Calculated properties

amorphous Ga-Zn oxide (Ga:Zn = 1:5), O atom (bonded to 1 Ga and 3 Zn; 3.64 Å from the defect) at interstitial H (charge +1; as a hydroxyl; nearest metals Zn at 2.4 Å, Ga at 2.5 Å, Zn at 2.6 Å, Ga at 2.6 Å and Zn at 2.8 Å) by HSE06 on r2SCAN geometries (remark: such values missed their lab check; a learned potential made the glass) → quadrupole coupling C_Q of ¹⁷O 3.86 MHz
Al2Cu (I4/mcm), Co diffusion via vacancies, from substitutional Co on the Al sublattice plus an Al vacancy, the most stable pair having Co on an Cu site by optB86b-vdW on r2SCAN geometries (remark: not checked against measurements; activation energies built on it missed their lab check) → migration barrier (in all three dimensions) 1.23 eV, top of the highest hop in which the guest moves (above the lowest guest-vacancy pair) 1.23 eV
2H-MoS2, Se–C complex (Se_{S}–C_{S}), 2H stacking, experimental cell dimensions, defect charge 0, trigonal C3v configuration by r2SCAN → mean distance from C to 3 Mo neighbours (for the defect's C) 2.014 Å, net spin moment 0 μB
clean Si(111)-(2×2) with adatoms, reaction Si2Cl6(g) → SiCl3* + SiCl3* (dissociative adsorption; SiCl3 goes to the Si rest atom and SiCl3 to the Si adatom) at an adatom and the nearest rest atom (bare Si and bare Si), in-plane supercell area 1.54 nm² by RPBE//r2SCAN+rVV10 (remark: not checked against measurements) → reaction energy (from the separated reactants to the product) -1.30 eV
amorphous oxide of In and Ga in the atomic ratio 1:2, O atom (neighbours In at 2.11 Å (which has 5 O), Ga at 2.14 Å (5 O), In at 2.18 Å (6 O), In at 2.19 Å (5 O)), quenched structure 5, no defects by HSE06 ΔSCF on r2SCAN geometries (remark: not checked against measurements; a learned potential made the glass) → core-level O 1s binding-energy shift (relative to its element's mean in the defect-free film) 0.05 eV
uncovered (111) face of copper, C atom (bonded to H, 2 C and Ir; one of 5 alike) of intact adsorbed (1,3-cyclohexadiene)(methylcyclopentadienyl)iridium, 0.67 nm⁻² coverage by r2SCAN on r2SCAN+rVV10 geometries (remark: partly dissociated, with a bond stretched by over 18%) → Bader charge of C (ground state) -0.08 e, Bader charge of C (with the core hole, counting its charge) -1.12 e, adsorbate's gain of Bader electrons with the core hole (which overstates the charge transfer) 0.85, range of the initial-state C 1s shifts over the like atoms (highest less lowest) 0.57 eV
HfAl2O5 glass, one triplet O2 molecule by transition-state theory on r2SCAN on r2SCAN+rVV10 geometries (remark: not checked against measurements; a learned potential made the glass; the search can miss sites where the gas takes an electron or reacts; for the intact gas, which may also react with the glass; uncertain by an order of magnitude or more; a real film may be far more permeable; in some cells the gas is partly an ion, which semilocal DFT favours, or the barrier is only a lower bound for its path, or a lower path may be missing, or some of the gas's spin passes to the glass, or one of the path's saddles is unconfirmed, so the barrier may be too low, or what the saddle joins is unconfirmed, or the top is approximate, as no saddle converged, or another electronic state may be lower) → log10 of the permeability in mol/(m s Pa) (dilute gas, 25 °C, median over 5 cells) -80.7, log10 of the permeability in mol/(m s Pa) (dilute gas, 200 °C, median over 5 cells) -56.7, log10 of the permeability in mol/(m s Pa) (dilute gas, 400 °C, median over 5 cells) -44.5
aqueous-phase [Co(C3H4N2)2(OH)(H2O)2]+, trigonal bipyramidal, quartet, ligand bound by 2 ring N, protonated at ring N ×2; ligand, in any protonation state: imidazole by B3LYP-D4/C-PCM with no outer waters → bond length from Co to the ligand's ring N 2.047 Å, bond length from Co to hydroxide 1.915 Å, shortest bond length from Co to water 2.183 Å, longest bond length from Co to water 2.347 Å
the reaction SiH3CH3* → CH3* + SiH3* on Si-terminated NbSi2(10-12) precovered with 3.9 N(CH3)2 per nm², 1.53 nm² cell by optB88-vdW//rev-vdW-DF2 (remark: the same calculation in rev-vdW-DF2 missed its lab check on clean surfaces' barriers; an adsorbed state may be short-lived; the surface itself rearranges; the layer rearranges into a higher form than its reference, and a lower one may exist) → activation barrier from the adsorbed reactant 2.36 eV
amorphous In-Zn oxide (In:Zn = 1:3), O atom (bonded to 2 In and 1 Zn; 3.99 Å from the defect) at interstitial H (charge -1; as H on metal; nearest metals Zn at 1.6 Å, Zn at 2.4 Å, Zn at 2.4 Å, Zn at 2.7 Å and Zn at 3.2 Å) by LAK on r2SCAN geometries (remark: such values missed their lab check; a learned potential made the glass; usually not the lowest form at this charge; includes a lasting rearrangement of the glass) → quadrupole coupling C_Q of ¹⁷O 4.43 MHz
wurtzite ZnO (P63mc), Na on Zn's site next to interstitial Li, charge 0, atom: Na with 4 O at 2.13 to 2.26 Å and 1 Li at 2.41 Å, part of the defect by HSE06 ΔSCF on r2SCAN geometries (remark: such values missed their lab check, which had only other elements) → core-level Na 1s binding-energy shift (relative to Na on Zn's site at charge -1) 0.84 eV
slab of AlN(10-10) with one OH adsorbed at each top-layer Al site and one H at each top-layer N site, etch step *Al + *NH2 + HF(g) → *Al-F + NH3(g) (HF turning NH2 into NH3; once the site has reacted with 1 HF), A_cell = 0.93 nm² by r2SCAN+rVV10 (remark: not checked against measurements; the surface is metastable, as it has a lower form) → adsorption energy before reaction (negative if bound) -0.81 eV, reaction energy (from the separated reactants to the separated products) -1.33 eV, reaction energy (from the separated reactants to the separated products, at the best site found) -1.33 eV
P substituting for Cl in an isolated β-ZrNCl monolayer by r2SCAN+rVV10 (remark: not checked against measurements) → formation energy when neutral (from black P and Cl2 gas) 5.00 eV
amorphous InGaZnO4, reaction In-O + H2 → In-H + H-O of one molecule with one In-O bond, lowest found in a search over such bonds by r2SCAN on r2SCAN+rVV10 geometries (remark: the same calculation in r2SCAN+rVV10 missed its lab check on reaction energies; a learned potential made the glass; the search is unsure in glasses with a metal; reducing the cations instead may be far more favourable; may be too high, as the bonds picked for it gave no value; includes a lasting rearrangement of the glass) → reaction energy (from the free gas and the empty glass, negative if favourable) 0.00 eV
AlSc (Pm-3m), substitutional Ag on the Al site, chemical potentials bounded by the elemental phases or spontaneous vacancy formation, competing compounds not considered by RPBE on r2SCAN geometries (remark: not checked against measurements) → solution energy (Sc-rich, Ag from bulk Ag) -0.55 eV, solution energy (Al-rich, Ag from bulk Ag) 0.32 eV
amorphous oxide of In and Zn in the atomic ratio 1:5, O atom (bonded to 3 In and 1 Zn; 3.24 Å from the defect) at an O vacancy (charge 0; the missing O was bonded to 2 In and 2 Zn; nearest metals In at 1.2 Å, Zn at 2.0 Å, In at 2.5 Å, Zn at 2.7 Å and Zn at 3.6 Å) by r2SCAN (remark: not checked against measurements; a learned potential made the glass; with the core hole its sign may differ) → initial-state O 1s binding-energy shift (relative to its element's mean in the defect-free film) 0.46 eV, initial-state O 1s binding-energy shift (relative to the same atom without the defect) 0.14 eV
intermediate in the aqueous cleavage of the Sn-O bond of Sn(OH)3-OSn(OH)3 (a cluster model of SnO2) by NH2OH (by its O), 3 further explicit waters, etchant at 1 mol/L, a path on which the metal first binds the new group; at this point: with the bond whole and a new group other than water on the metal by ωB97M-V/SMD//B3LYP-D4 → Sn-O Wiberg bond order (bond to the leaving group) 0.41, intrinsic atomic orbital charge on the central Sn 1.94 e, intrinsic atomic orbital charge on the leaving O -0.86 e
additional gallium atom in the amorphous Al3O3N matrix, q = +2 e, Fermi level in mid-gap, arithmetic mean over the global-minimum sites of the cells by DD-PBE0 on r2SCAN geometries (remark: not checked against measurements; a learned potential made the glass) → solution energy (against a free Ga atom) -1.16 eV
α-cristobalite SiO2(101) at a hydroxyl coverage of 4.9 nm⁻² (one OH per silanol Si), reaction Si-O-H* + SiCl4 → Si-O-SiCl3* + HCl (next cycle's ligand exchange; following O-H* + SiCl4 → O-SiCl3* + HCl and then O-SiCl3* + H2O → O-SiCl2(OH)* + HCl and then O-SiCl2(OH)* + H2O → O-SiCl(OH)2* + HCl and then O-SiCl(OH)2* + H2O → O-Si(OH)3* + HCl; the grafted Si is bonded to one O of the surface), A_cell = 1.63 nm² by transition-state theory on r2SCAN+rVV10 (remark: this method missed its lab check on barriers; a higher saddle may lie on the way) → log10 of the rate of crossing the barrier in s⁻¹ (from the gas at 1 Torr, per free site, 100 °C) -3.9, log10 of the rate of crossing the barrier in s⁻¹ (from the gas at 1 Torr, per free site, 200 °C) -2.9, log10 of the rate of crossing the barrier in s⁻¹ (from the gas at 1 Torr, per free site, 300 °C) -2.2, log10 of the rate of crossing the barrier in s⁻¹ (from the gas at 1 Torr, per free site, 400 °C) -1.7, log10 of the rate constant of crossing the barrier in s⁻¹ (from the adsorbed state, 100 °C) 1.6, log10 of the rate constant of crossing the barrier in s⁻¹ (from the adsorbed state, 200 °C) 3.7
aqueous-phase [Cu(C6H5N3)2(H2O)]+, T-shaped, singlet, ligand bound by 2 ring N, protonated at ring N ×2; ligand, in any protonation state: benzotriazole by ωB97M-V/SMD//B3LYP-D4 with no outer waters → intrinsic atomic orbital charge on Cu 0.71 e, mean intrinsic atomic orbital charge per benzotriazole ligand 0.14 e, intrinsic atomic orbital charge on the water ligand 0.02 e, intrinsic atomic orbital charge on the most positive H 0.421 e
wurtzite Al0.67Sc0.33N(0001) thin-film capacitor with its top and bottom W(110) electrodes shorted together, 8 cation planes thick, ordered alloy with zigzag chains of the rarer cation, bcc W strained to fit the film, abrupt single-domain model, with 2/3 N added for each outermost cation at its top interface, polarized away from the top interface, planes counted from the interface that the polarization points away from by r2SCAN+rVV10 (remark: not checked against measurements; an electrode reconstructed) → density of states at the Fermi level in cation plane 1 0.014 per eV per cation, density of states at the Fermi level in cation plane 2 0.0015 per eV per cation, density of states at the Fermi level in cation plane 3 0.00016 per eV per cation, density of states at the Fermi level in cation plane 4 7.4e-05 per eV per cation, density of states at the Fermi level in cation plane 5 0.00029 per eV per cation, density of states at the Fermi level in cation plane 6 0.0013 per eV per cation
the aqueous equilibrium [Pd(C3H4N2)(H2O)3]²⁺ + C3H4N2 ⇌ [Pd(C3H4N2)2(H2O)2]²⁺ + H2O, ligand, in any protonation state: pyrazole by ωB97M-V/C-PCM//B3LYP-D4 with no outer waters (remark: the same calculation in ωB97M-V/SMD missed its lab check) → log10 of the binding constant at 25 °C 10.6
O vacancy with Mg in place of Hf beside it near the interface of amorphous HfO2 on amorphous In2O3, 0.6 Å into the a-In2O3 from interface 1 by HISS (remark: one site in one model; a metastable level in HSE06; the glass itself may hold the carrier; involves a charge at which the stack's own anions bond to each other; the same calculation in HSE06 missed its lab check) → transition level above valence band of amorphous In2O3 (+2/+1) 2.34 eV
the gas-phase ligand exchange Ta(CH3O)2(CH3)3 + Al(CH3)3 → Ta(CH3O)(CH3)4 + Al(CH3O)(CH3)2 by ωB97M-V//ωB97X-D3(BJ) → Eckart tunneling factor at the highest transition state (100 °C) 1, Eckart tunneling factor at the highest transition state (200 °C) 1, Eckart tunneling factor at the highest transition state (300 °C) 1, Eckart tunneling factor at the highest transition state (400 °C) 1
cubic diamond (C), N–Ge complex (N_{C}–Ge_{C}), charge 0, Cs symmetry, atom: the defect's N, with 2 C and 1 Ge as neighbours by r2SCAN → on-site force constant (stiffest axis, with all other atoms held) 58.0 eV/Å², on-site force constant (middle axis, with all other atoms held) 49.6 eV/Å², on-site force constant (softest axis, with all other atoms held) 24.6 eV/Å²
ZnEt2 adsorbed on GaN(10-10), with one F on each top Ga and one H on each top N, intact molecule, surface coverage 1.01 nm^-2 by r2SCAN+rVV10 → net Bader charge on the adsorbate 0.05 e, vacuum level shift on adsorption -0.14 eV
SiICH3* → CH3* + SiI* on Si/Ti-terminated Ti5Si3(0001) by harmonic transition-state theory on RPBE//rev-vdW-DF2 (remark: the program warned about an electronic state; the saddle has no imaginary mode on a rigid slab) → log10 of the forward rate constant in s⁻¹ (200 °C) 0.9, log10 of the forward rate constant in s⁻¹ (300 °C) 3.2, log10 of the forward rate constant in s⁻¹ (400 °C) 4.7, log10 of the backward rate constant in s⁻¹ (300 °C, per site at unit coverages) 2.4
polar orthorhombic (Pca21) HfO2 with Y on 9.38% of the cation sites and V on 9.38% of the cation sites, fully relaxed Hf26Y3V3O64 supercell, one special quasi-random structure by r2SCAN+rVV10 (remark: the cell is held, and may deform if free) → effective polar phonon frequency 200 cm-1
bare TiN (100) substrate, N atom (bonded to 2 C and Hf) of intact adsorbed Hf(NEtMe)4, 0.56 nm⁻² coverage by r2SCAN on r2SCAN+rVV10 geometries (remark: the hole is probably overscreened in this small cell; a charge-transfer final state, so the main line may lie higher) → Bader charge of N (with the core hole, counting its charge) -1.19 e, adsorbate's gain of Bader electrons with the core hole (which overstates the charge transfer) 0.62
gas-phase protolysis Rh(C2H4)2(acac) + PH3 → Rh(C2H4)2(PH2) + Hacac, Hacac: acetylacetone (enol), acac: acetylacetonate by PW6B95-D3(BJ)//ωB97X-D3(BJ) (remark: the same calculation in ωB97M-V missed its lab check on activation energies) → activation enthalpy at 298 K (from separated reactants, singlet path) 79.0 kJ/mol
amorphous oxide of Ga and Zn in the atomic ratio 2:1, Ga atom (with a share of the trapped electrons; neighbours O at 1.87, 1.92 and 1.98 Å; nearest metal Ga at 2.45 Å; 1.82 Å from the defect) at an O vacancy holding one H (charge -1; as H on metal; the missing O was bonded to 3 Ga; nearest metals Ga at 1.7 Å, Ga at 1.8 Å, Ga at 2.2 Å, Zn at 2.9 Å and Ga at 3.1 Å) by r2SCAN (remark: not checked against measurements; a learned potential made the glass; metals trap two of the electrons; without the cell's charged background, about 0.2 eV higher per unit of positive charge; with the core hole its sign may differ) → initial-state Ga 1s binding-energy shift (relative to its element's mean in the defect-free film) 0.28 eV, initial-state Ga 1s binding-energy shift (relative to the same atom without the defect) -0.33 eV
reaction iPr-amd* → CH3CH(CH3)NCCH3* + CH3CH(CH3)N* on Al-terminated NiAl(100), iPr-amd: N,N'-diisopropylacetamidinate by harmonic transition-state theory on r2SCAN+rVV10//rev-vdW-DF2 (remark: the same calculation in rev-vdW-DF2 missed its lab check on barriers) → log10 of the forward rate constant in s⁻¹ (200 °C) 10.9, log10 of the forward rate constant in s⁻¹ (300 °C) 11.1, log10 of the forward rate constant in s⁻¹ (400 °C) 11.3, log10 of the backward rate constant in s⁻¹ (300 °C, per site at unit coverages) 5.6